Simulation summary

According to DFT-r2SCAN, a (312)-oriented surface of tetragonal Nb₂B (space group I4/mcm, No. 140) has a surface energy σ of 2.93 J/m2.
According to r²SCAN+rVV10, a (101̄2)-oriented surface of hexagonal NaGeP (space group P6₃mc, No. 186) (remark: may be polar) has a surface energy σ of 0.86 J/m2.